DFT results

compound & space group & method & result \\
\hline
orthorhombic Ca$_{2}$PtAuAl$_{4}$ & Amm2, #38 & DFT (r2SCAN) & PDOS(E$_{F}$) of calcium 3d orbitals per eV per atom of Ca 0.36; PDOS(E$_{F}$) of platinum 5d orbitals per eV per atom of Pt 0.16; PDOS(E$_{F}$) of gold 5d orbitals per eV per atom of Au 0.066; PDOS(E$_{F}$) of aluminum 3p orbitals per eV per atom of Al 0.38 \\
rhombohedral Zr$_{2}$GeTe & R3m, #160 & DFT (r2SCAN) & PDOS(E$_{F}$) of zirconium 4d orbitals per eV per atom of Zr 0.19; PDOS(E$_{F}$) of germanium 4s orbitals per eV per atom of Ge 0.00; PDOS(E$_{F}$) of germanium 4p orbitals per eV per atom of Ge 0.008; PDOS(E$_{F}$) of tellurium 5s orbitals per eV per atom of Te 0.001; PDOS(E$_{F}$) of tellurium 5p orbitals per eV per atom of Te 0.012 \\
orthorhombic Pd$_{8}$Bi$_{2}$Se & Immm, #71 & DFT (r2SCAN) & PDOS(E$_{F}$) of palladium 4d orbitals per eV per atom of Pd 0.39; PDOS(E$_{F}$) of bismuth 6s orbitals per eV per atom of Bi 0.17; PDOS(E$_{F}$) of bismuth 6p orbitals per eV per atom of Bi 0.49; PDOS(E$_{F}$) of selenium 4p orbitals per eV per atom of Se 0.46 \\
Cu2PtS4 & Imma & DFT (r2SCAN) & PDOS(E$_{F}$) of copper 3d orbitals per eV per atom of Cu 0.43; PDOS(E$_{F}$) of platinum 5d orbitals per eV per atom of Pt 0.092; PDOS(E$_{F}$) of sulfur 3p orbitals per eV per atom of S 0.42 \\
orthorhombic Pd$_{3}$GaO$_{6}$ & Cmmm, #65 & DFT (r2SCAN) & PDOS(E$_{F}$) of palladium 4d orbitals per eV per atom of Pd 0.51; PDOS(E$_{F}$) of gallium 4s orbitals per eV per atom of Ga 0.002; PDOS(E$_{F}$) of gallium 4p orbitals per eV per atom of Ga 0.082; PDOS(E$_{F}$) of oxygen 2p orbitals per eV per atom of O 0.23 \\
orthorhombic Pd$_{8}$Cu$_{2}$Se & Immm, #71 & DFT (r2SCAN) & PDOS(E$_{F}$) of palladium 4d orbitals per eV per atom of Pd 0.54; PDOS(E$_{F}$) of copper 3d orbitals per eV per atom of Cu 0.33; PDOS(E$_{F}$) of selenium 4p orbitals per eV per atom of Se 0.51 \\
tetragonal Y$_{2}$FeNiC & P4/mmm, #123 & DFT (r2SCAN) & PDOS(E$_{F}$) of yttrium 4d orbitals per eV per atom of Y 0.51; PDOS(E$_{F}$) of iron 3d orbitals per eV per atom of Fe 0.48; PDOS(E$_{F}$) of nickel 3d orbitals per eV per atom of Ni 0.57; PDOS(E$_{F}$) of carbon 2p orbitals per eV per atom of C 0.20 \\
MgMoRu2 & P4/mmm & DFT (r2SCAN) & PDOS(E$_{F}$) of molybdenum 4d orbitals per eV per atom of Mo 0.85; PDOS(E$_{F}$) of ruthenium 4d orbitals per eV per atom of Ru 0.43 \\
cubic Al$_{2}$CrS$_{4}$ & Fd$\bar{3}$m, #227 & DFT (r2SCAN) & PDOS(E$_{F}$) of aluminum 3p orbitals per eV per atom of Al 0.028; PDOS(E$_{F}$) of chromium 3d orbitals per eV per atom of Cr 1.78; PDOS(E$_{F}$) of sulfur 3p orbitals per eV per atom of S 0.26 \\
tetragonal SrLa$_{3}$V$_{4}$O$_{16}$ & P$\bar{4}$m2, #115 & DFT (r2SCAN) & PDOS(E$_{F}$) of strontium 4d orbitals per eV per atom of Sr 0.015; PDOS(E$_{F}$) of lanthanum 5d orbitals per eV per atom of La 0.012; PDOS(E$_{F}$) of lanthanum 4f orbitals per eV per atom of La 0.019; PDOS(E$_{F}$) of vanadium 3d orbitals per eV per atom of V 0.006; PDOS(E$_{F}$) of oxygen 2p orbitals per eV per atom of O 0.57 \\
orthorhombic YRuGe & Pnma, #62 & DFT (r2SCAN) & PDOS(E$_{F}$) of yttrium 4d orbitals per eV per atom of Y 0.72; PDOS(E$_{F}$) of ruthenium 4d orbitals per eV per atom of Ru 0.93; PDOS(E$_{F}$) of germanium 4s orbitals per eV per atom of Ge 0.024; PDOS(E$_{F}$) of germanium 4p orbitals per eV per atom of Ge 0.50 \\
monoclinic Ni$_{3}$Co$_{3}$Te$_{2}$O$_{16}$ & Cm, #8 & r2SCAN+U & PDOS(E$_{F}$) of nickel 3d orbitals per eV per atom of Ni 0.32; PDOS(E$_{F}$) of cobalt 3d orbitals per eV per atom of Co 0.28; PDOS(E$_{F}$) of tellurium 5s orbitals per eV per atom of Te 0.003; PDOS(E$_{F}$) of tellurium 5p orbitals per eV per atom of Te 0.020; PDOS(E$_{F}$) of oxygen 2p orbitals per eV per atom of O 0.21 \\
tetragonal SrCa$_{2}$Zn$_{3}$ & P4/mmm, #123 & DFT (r2SCAN) & PDOS(E$_{F}$) of strontium 4d orbitals per eV per atom of Sr 0.79; PDOS(E$_{F}$) of calcium 3d orbitals per eV per atom of Ca 0.64; PDOS(E$_{F}$) of zinc 3d orbitals per eV per atom of Zn 0.005 \\
ScZr2NiIr2Al3 & Amm2 & DFT (r2SCAN) & PDOS(E$_{F}$) of scandium 3d orbitals per eV per atom of Sc 0.69; PDOS(E$_{F}$) of zirconium 4d orbitals per eV per atom of Zr 0.66; PDOS(E$_{F}$) of nickel 3d orbitals per eV per atom of Ni 0.42; PDOS(E$_{F}$) of iridium 5d orbitals per eV per atom of Ir 0.40; PDOS(E$_{F}$) of aluminum 3p orbitals per eV per atom of Al 0.47 \\
ErPt & Pnma & DFT (r2SCAN) & PDOS(E$_{F}$) of erbium 5d orbitals per eV per atom of Er 0.64; PDOS(E$_{F}$) of platinum 5d orbitals per eV per atom of Pt 0.11 \\
orthorhombic VCoP$_{2}$ & Pmc2$_{1}$, #26 & DFT (r2SCAN) & PDOS(E$_{F}$) of vanadium 3d orbitals per eV per atom of V 0.61; PDOS(E$_{F}$) of cobalt 3d orbitals per eV per atom of Co 0.38; PDOS(E$_{F}$) of phosphorus 3p orbitals per eV per atom of P 0.075 \\
monoclinic La$_{2}$GaSn & P2$_{1}$/m, #11 & DFT (r2SCAN) & PDOS(E$_{F}$) of lanthanum 5d orbitals per eV per atom of La 0.64; PDOS(E$_{F}$) of lanthanum 4f orbitals per eV per atom of La 0.047; PDOS(E$_{F}$) of gallium 4s orbitals per eV per atom of Ga 0.008; PDOS(E$_{F}$) of gallium 4p orbitals per eV per atom of Ga 0.17; PDOS(E$_{F}$) of tin 5s orbitals per eV per atom of Sn 0.008; PDOS(E$_{F}$) of tin 5p orbitals per eV per atom of Sn 0.10 \\
orthorhombic HfPd$_{6}$Pt$_{5}$ & Immm, #71 & DFT (r2SCAN) & PDOS(E$_{F}$) of hafnium 5d orbitals per eV per atom of Hf 0.21; PDOS(E$_{F}$) of palladium 4d orbitals per eV per atom of Pd 0.94; PDOS(E$_{F}$) of platinum 5d orbitals per eV per atom of Pt 1.27 \\
RbLi4Ag3F12 & #204 & DFT (r2SCAN) & PDOS(E$_{F}$) of silver 4d orbitals per eV per atom of Ag 2.27; PDOS(E$_{F}$) of fluorine 2p orbitals per eV per atom of F 0.68 \\
tetragonal Ti$_{2}$TaCo & P4/mmm, #123 & DFT (r2SCAN) & PDOS(E$_{F}$) of titanium 3d orbitals per eV per atom of Ti 0.98; PDOS(E$_{F}$) of tantalum 5d orbitals per eV per atom of Ta 0.52; PDOS(E$_{F}$) of cobalt 3d orbitals per eV per atom of Co 0.25 \\
HfTi2Au6 & C2/m & DFT (r2SCAN) & PDOS(E$_{F}$) of hafnium 5d orbitals per eV per atom of Hf 0.96; PDOS(E$_{F}$) of titanium 3d orbitals per eV per atom of Ti 1.47; PDOS(E$_{F}$) of gold 5d orbitals per eV per atom of Au 0.087 \\
tetragonal Sr$_{4}$Tl$_{3}$Pb & I4/mmm, #139 & DFT (r2SCAN) & PDOS(E$_{F}$) of strontium 4d orbitals per eV per atom of Sr 0.31; PDOS(E$_{F}$) of thallium 6s orbitals per eV per atom of Tl 0.043; PDOS(E$_{F}$) of thallium 6p orbitals per eV per atom of Tl 0.54; PDOS(E$_{F}$) of lead 6s orbitals per eV per atom of Pb 0.041; PDOS(E$_{F}$) of lead 6p orbitals per eV per atom of Pb 0.43 \\
monoclinic Hf$_{3}$Se$_{4}$ & C2/m, #12 & DFT (r2SCAN) & PDOS(E$_{F}$) of hafnium 5d orbitals per eV per atom of Hf 0.83; PDOS(E$_{F}$) of selenium 4p orbitals per eV per atom of Se 0.10 \\
orthorhombic Ca$_{3}$Cu$_{4}$ & Cmcm, #63 & DFT (r2SCAN) & PDOS(E$_{F}$) of calcium 3d orbitals per eV per atom of Ca 0.49; PDOS(E$_{F}$) of copper 3d orbitals per eV per atom of Cu 0.081 \\